HISS run on an O vacancy near the interface of monoclinic ZrO2(001) on amorphous SiO2, 3.5 Å into the monoclinic ZrO2 from interface 2, at a site bonded to 3 Zr (remark: one site in one model; shallow levels aren't counted; the defect moves or rebonds away from this site; a nearby site is lower; a lower state of another sort isn't counted) finished: stable charge with the Fermi level at the VBM of monoclinic ZrO2 = 2 e, stable charge with the Fermi level at the CBM of monoclinic ZrO2 = 0.00 e